DFT results

Q: What does r2SCAN give for Ni4Y3Ge4 (Immm)?
A: The Y-4d N(EF) per eV per Y atom is 0.66, the Ni-3d N(EF) per eV per Ni atom is 0.66, the Ge-4s N(EF) per eV per Ge atom is 0.022 and the Ge-4p N(EF) per eV per Ge atom is 0.40.

Task: estimate the r2SCAN+U result for W2PuNaO8 (I-4).
Answer: mean Na Bader volume 8.3 Å3, mean Pu Bader volume 17.4 Å3, mean W Bader volume 10.0 Å3 and mean O Bader volume 14.3 Å3

Q: What does r2SCAN give for Ga2NiLa (Cmcm)?
A: The bulk modulus is 87 GPa.

Q: What does r2SCAN+rVV10 give for AgCeTeSe (R-3m)?
A: The principal component of the electric field gradient at the silver site is -0.87 ×10²¹ V/m², the EFG asymmetry parameter η at the Ag site is 0.00, the principal component of the electric field gradient at the tellurium site is -1.72 ×10²¹ V/m², the EFG asymmetry parameter η at the Te site is 0.00, the principal component of the electric field gradient at the selenium site is -0.64 ×10²¹ V/m² and the EFG asymmetry parameter η at the Se site is 0.04.

Task: estimate the r2SCAN result for Ir3AcRa4O12 (C2/m).
Answer: ΔE to next VB (same spin) 0.10 eV

Q: What does r2SCAN give for AuAgPt2Mg4 (R-3m)?
A: The mean Bader charge on magnesium atoms is 1.62 e, the mean Bader charge on platinum atoms is -2.05 e, the mean Bader charge on silver atoms is -0.86 e and the mean Bader charge on gold atoms is -1.50 e.

Q: What does r2SCAN give for Fr2MgZn3F12 (R-3m)?
A: The formation enthalpy is -2.7 eV atom⁻¹.

Q: What does r2SCAN + SOC give for AlPSe3 (C2/m)?
A: The magnitude of the valence-band spin splitting is 0.00 meV, the k-linear spin-splitting coefficient of the valence band is 0.00 eV Å, the spin-orbit-induced spin splitting in the conduction band is 0.00 meV and the linear spin-splitting coefficient of the conduction band is 0.00 eV Å.

Q: What does r2SCAN give for Pt2Pd2Ru (R-3m)?
A: The principal component of the electric field gradient at the ruthenium site is 2.04 ×10²¹ V/m², the EFG asymmetry parameter η at the Ru site is 0.00, the Ru quadrupolar coupling constant CQ (absolute value) is 22.7 MHz, the highest-frequency Ru NQR line is 6.80 MHz, the principal component of the electric field gradient at the palladium site is 0.70 ×10²¹ V/m² and the EFG asymmetry parameter η at the Pd site is 0.00.

Task: estimate the r2SCAN result for Ta3Ca2Na2O10 (I4/mmm).
Answer: mean Bader charge on sodium atoms 0.90 e, mean Bader charge on calcium atoms 1.64 e, mean Bader charge on tantalum atoms 2.87 e and mean Bader charge on oxygen atoms -1.37 e

Q: What does r2SCAN give for LaIrIn4 (Pmma)?
A: The unscreened plasma frequency is 1.68 eV, the root-mean-square Fermi velocity is 3.18 ×10⁵ m/s, the ρ0 × λ is 64.7 ×10⁻¹⁶ Ω m², the minimum plasma frequency is 1.58 eV, the ωp,max is 1.78 eV and the electrical resistivity times electron mean free path (ρ·λ) for transport along the best axis is 60.1 ×10⁻¹⁶ Ω m².

Task: estimate the r2SCAN+U+rVV10 result for MnK2I5 (I4mm).
Answer: net spin moment 0.5 μB/atom

Q: What does r2SCAN give for NiYbGe2 (Immm)?
A: The formation enthalpy is -0.6 eV atom⁻¹.

Task: estimate the r2SCAN result for Ti2AlN (R-3m).
Answer: mean Ti Bader volume 10.2 Å3, mean Al Bader volume 21.2 Å3 and mean N Bader volume 11.1 Å3

Q: What does r2SCAN give for Ga5Zn3Sr2 (Ibam)?
A: The ε″ (interband, 3 eV) is 16 and the ε″ (interband, 5 eV) is 5.3.

Q: What does r2SCAN give for NiY2Te (Cmcm)?
A: The absorption cross section per unit volume of a small sphere in water from 400 to 700 nm is 16 μm²/μm³ and the absorption cross section per unit volume of a small sphere in water from 700 to 1350 nm is 8.4 μm²/μm³.

Task: estimate the r2SCAN result for SrPtP2 (P2/m).
Answer: absorption cross section per unit volume of a small sphere in water from 400 to 700 nm 11 μm²/μm³ and absorption cross section per unit volume of a small sphere in water from 700 to 1350 nm 2.3 μm²/μm³

Q: What does r2SCAN+rVV10 give for CdAgKSe2 (Cmme)?
A: The conduction-band effective mass along b is 0.18 m_e, the electron effective mass along the a axis is 0.35 m_e and the electron effective mass along c is 0.43 m_e.

Task: estimate the r2SCAN result for IrMo3Zr2 (P63/mmc).
Answer: mean interband ε″ (800–2500 nm) 54

Task: estimate the r2SCAN result for PtAc3O6 (P2/m).
Answer: ΔE to next VB (same spin) 0.00 eV

Q: What does r2SCAN+U give for La2U2O7 (Fd-3m)?
A: The conduction-band density-of-states effective mass is 0.40 m_e, the electron effective density of states (Nc) at 300 K is 6.4e+18 per cm³, the energy of the next same-spin conduction band above the lowest conduction band is 0.77 eV, the separation between the spin-up and spin-down conduction band minima is 0.48 eV, the valence-band hole effective mass is 5.9 m_e and the effective hole mass for density of states calculations is 3.1 m_e.

Task: estimate the r2SCAN+rVV10 result for AuGaTe2 (Ibam).
Answer: ε″ (interband, 0.5 eV) 0.73, ε″ (interband, 0.75 eV) 0.54, ε″ (interband, 1 eV) 0.49, ε″ (interband, 1.25 eV) 0.54, ε″ (interband, 1.5 eV) 1.2 and ε″ (interband, 2 eV) 5.3

Q: What does r2SCAN give for Al3Au4MgY2 (P-4m2)?
A: The unscreened plasma frequency is 4.83 eV, the root-mean-square Fermi velocity is 6.20 ×10⁵ m/s, the ρ0 × λ is 13.7 ×10⁻¹⁶ Ω m², the minimum plasma frequency is 3.91 eV, the ωp,max is 5.22 eV and the electrical resistivity times electron mean free path (ρ·λ) for transport along the best axis is 11.7 ×10⁻¹⁶ Ω m².

Task: estimate the r2SCAN+rVV10 result for Y2Sb (I4/mmm).
Answer: C11 93.5 GPa, C12 41.0 GPa, C13 39.8 GPa, C33 149 GPa, C44 38.5 GPa and C66 49.7 GPa

Task: estimate the r2SCAN+rVV10 shifted to the HSE06 gap result for Zn(AsF6)2 (P-1).
Answer: direct absorption onset at α = 1 μm⁻¹ 7.31 eV, computed energy difference ΔE (absorption onset minus band gap) 0.27 eV, direct absorption onset at α = 10 μm⁻¹ 7.91 eV, optical absorption coefficient for vertical transitions at a wavelength of 589 nm 0.00 per μm and theoretical maximum power conversion efficiency of a 0.5 μm thick solar cell from direct absorption 0.0 %

Q: What does r2SCAN give for AlZn4Pt3Sr2 (P-4m2)?
A: The computed bandgap is 0.0 eV.

Task: estimate the r2SCAN result for Sn2La6C (Fm-3m).
Answer: EFG asymmetry parameter η at the La site 0.02

Task: estimate the r2SCAN result for Ni3Zr (R-3m).
Answer: electron occupation of the 4d subshell per zirconium atom 3.2, occupied Zr 4d band centre relative to EF -3.23 eV, electron occupation of the 3d subshell per nickel atom 8.9 and occupied Ni 3d band centre relative to EF -2.28 eV

Task: estimate the r2SCAN+rVV10 result for YBa2Se3 (P-3m1).
Answer: optical reflectivity R at 450 nm 15 %, optical reflectivity R at 550 nm 8 %, optical reflectivity R at 633 nm 4 % and optical reflectivity R at 650 nm 3 %

Q: What does r2SCAN give for Ni15Mn4V (P4/mmm)?
A: The NN Ni–Ni separation is 2.46 Å, the minimum V–Ni interatomic distance is 2.46 Å and the minimum Mn–Ni interatomic distance is 2.49 Å.

Task: estimate the r2SCAN result for Ga8Pt3Y3 (C2/m).
Answer: density of states at the Fermi energy including spin-orbit interaction 0.31 per eV per atom

Q: What does r2SCAN give for ZnRhZrSc (F-43m)?
A: The minimum Sc–Rh interatomic distance is 2.85 Å, the minimum Sc–Zn interatomic distance is 2.85 Å and the minimum Zr–Rh interatomic distance is 2.85 Å.